DFT results

Q: What does PBEsol give for HgCdSb [F-43m]?
A: The lowest Γ-point phonon frequency excluding acoustic modes (imaginary reported as negative) is 75.84 cm^-1.

Q: What does PET-MAD-S 1.6 (machine-learned potential) give for hexagonal Pt2Si3 [P63/mmc]?
A: The lowest Γ-point phonon frequency excluding acoustic modes (imaginary reported as negative) is 24.07 cm^-1.

Task: estimate the PBE result for a sheet of BN.
Answer: lowest Γ-point phonon frequency excluding acoustic modes (imaginary reported as negative) 801.9 cm^-1

Task: estimate the MACE-MPA-0 (machine-learned potential) result for rhombohedral VNb2TaC4 [R3m].
Answer: lowest Γ-point phonon frequency excluding acoustic modes (imaginary reported as negative) 99.05 cm^-1

Q: What does LDA give for hexagonal close-packed Mg (+0.75% uniaxial strain along [11-20])?
A: The lowest Γ-point phonon frequency excluding acoustic modes (imaginary reported as negative) is 133.3 cm^-1.

Task: estimate the PBE result for hexagonal CaReH9 [P63/mmc].
Answer: lowest Γ-point phonon frequency excluding acoustic modes (imaginary reported as negative) -169.8 cm^-1 and mean clamped-ion dielectric constant 4.317

Task: estimate the PET-OMat-S (machine-learned potential) result for cubic Hf2Ga6C [Fm-3m].
Answer: lowest Γ-point phonon frequency excluding acoustic modes (imaginary reported as negative) -177.6 cm^-1

Task: estimate the rVV10 result for trigonal SnTiS2Se2 [P3m1].
Answer: lowest Γ-point phonon frequency excluding acoustic modes (imaginary reported as negative) 25.02 cm^-1

Q: What does PET-OMAD-S (machine-learned potential) give for wurtzite InSb [P63mc]?
A: The lowest Γ-point phonon frequency excluding acoustic modes (imaginary reported as negative) is 33.65 cm^-1.

Task: estimate the PBEsol result for HfGeO4 [Cmmm] (-2.4% biaxial strain in the (010) plane).
Answer: lowest Γ-point phonon frequency excluding acoustic modes (imaginary reported as negative) 73.33 cm^-1, mean clamped-ion dielectric constant 4.549 and zero-frequency electronic refractive index (directional average) 2.133

Q: What does PBE give for tetragonal ordered Ga0.4Al0.6As [I-4m2]?
A: The lowest Γ-point phonon frequency excluding acoustic modes (imaginary reported as negative) is 55.68 cm^-1.

Task: estimate the PET-OMat-S (machine-learned potential) result for GaAlSbBi [P3m1] (-0.75% biaxial strain in the (0001) plane).
Answer: lowest Γ-point phonon frequency excluding acoustic modes (imaginary reported as negative) 35.13 cm^-1

Q: What does PBE+D3(BJ) give for CuPt-ordered In0.5Ga0.5Sb [R3m] (-0.8% biaxial strain in the (0001) plane)?
A: The lowest Γ-point phonon frequency excluding acoustic modes (imaginary reported as negative) is 51.56 cm^-1.

Task: estimate the PET-MAD-S 1.6 (machine-learned potential) result for tetragonal InSi2NbO8 [I-4m2].
Answer: lowest Γ-point phonon frequency excluding acoustic modes (imaginary reported as negative) 129.1 cm^-1

Q: What does PBE+D3 give for a two-dimensional crystal of BiTeCl (+1.6% uniaxial strain along a shortest lattice vector, other dimensions held)?
A: The lowest Γ-point phonon frequency excluding acoustic modes (imaginary reported as negative) is 93.28 cm^-1.

Q: What does PBE give for rock-salt HfC [Fm-3m] (-2.4% biaxial strain in the (001) plane, other dimensions held)?
A: The lowest Γ-point phonon frequency excluding acoustic modes (imaginary reported as negative) is 417.9 cm^-1.

Task: estimate the PBEsol result for tetragonal ordered Hf0.5Zr0.5Se2 [I-4m2] (+3% uniaxial strain along [001], other dimensions held).
Answer: lowest Γ-point phonon frequency excluding acoustic modes (imaginary reported as negative) -26.09 cm^-1

Q: What does PET-OMat-S (machine-learned potential) give for orthorhombic Li2BaSi4 [Ima2]?
A: The lowest Γ-point phonon frequency excluding acoustic modes (imaginary reported as negative) is -43.53 cm^-1.

Q: What does PBE give for cubic CoV2 [Fm-3m]?
A: The lowest Γ-point phonon frequency excluding acoustic modes (imaginary reported as negative) is 217.6 cm^-1.

Task: estimate the SevenNet-l3i5 (machine-learned potential) result for orthorhombic BaSnZr2O6 [Amm2].
Answer: lowest Γ-point phonon frequency excluding acoustic modes (imaginary reported as negative) -96.13 cm^-1

Task: estimate the PET-OMAD-S (machine-learned potential) result for Ga2PAs [P-4m2] (on the lattice of In2PAs).
Answer: lowest Γ-point phonon frequency excluding acoustic modes (imaginary reported as negative) 92.44 cm^-1

Task: estimate the r2SCAN result for trigonal Cu2GaAlO4 [P-3m1].
Answer: lowest Γ-point phonon frequency excluding acoustic modes (imaginary reported as negative) 63.27 cm^-1

Task: estimate the RPBE result for rutile SnO2.
Answer: lowest Γ-point phonon frequency excluding acoustic modes (imaginary reported as negative) 84.49 cm^-1

Q: What does MACE-MPA-0+D3(BJ) (machine-learned potential) give for a two-dimensional crystal of ordered W0.5Mo0.5S2 (-0.5% biaxial strain in its plane)?
A: The lowest Γ-point phonon frequency excluding acoustic modes (imaginary reported as negative) is 133.6 cm^-1.